crystal  system  functional  remark  core-level Si 2p binding-energy shift (relative to the same atom without the defect) [eV]  initial-state part of the Si 2p shift (relative to the same atom without the defect) [eV]  final-state (screening) part of the Si 2p shift (relative to the same atom without the defect) [eV]
SiO2 on (110) silicon  Si atom (bonded to 1 O at 1.72 Å, 1 H at 1.73 Å and 3 Si at 2.32 to 2.36 Å; bonded to the added H; 1.2 Å into the Si from the interface) at interstitial H (charge -1; 2.6 Å into the Si from the interface) in a stack  PBEsol ΔSCF on HSE06 geometries  atoms' shifts narrowly missed their lab check; one small model of the interface; the frozen core made Si's shifts 12% too large in test molecules  -0.95  -0.86  -0.09